Formula; Symmetry; Functional; Remark; ΔE_mix vs. C222 BaV₂O₆ and C222 PbV₂O₆ [meV atom⁻¹]
barium lead vanadium oxide BaPb₂V₆O₁₈; C2, No. 5; vdW-DF2; doubtful: it includes the strain energy of another functional's geometry; -1.576